| compound | space group | case | theory | remark | DOS within ~0.4 eV of EF [states/eV per atom] |
|---|---|---|---|---|---|
| ScRhCoIn | F-43m | neutral Co vacancy, 32-atom cell | HSE12 | - | 0.225 |
| AuAgBiSe3 | P2_1/m, monoclinic | neutral Au_Bi, 24-atom supercell | r²SCAN | - | 0.429 |
| Ta3Mo5 | R3m | neutral Ta-on-Mo antisite (site 1 of 5), 32-atom cell | PBEsol | - | 0.582 |
| 6R-tantalum diselenide | R3m, rhombohedral | Sn_Se (site 4 of 4), with 6.25% tin | HSE06 | doubtful: the cells may differ in a second way, such as a distortion that only some of them made, so their differences needn't come from the stated change | 0.404 |
| La9CoNi2Bi3 | P-3m1, trigonal | - | PBEsol | - | 1.074 |
| YZr2N3 | I4/mmm, tetragonal | P_N (next to 1 Y and 5 Zr), site fraction 1/15 | r²SCAN | - | 0.255 |
| PtCu5 | P4/mmm, tetragonal | - | PBEsol | - | 0.397 |
| CaYB2O6 | R-3, rhombohedral | Al_B, site fraction 1/8 | PBEsol | - | 0.530 |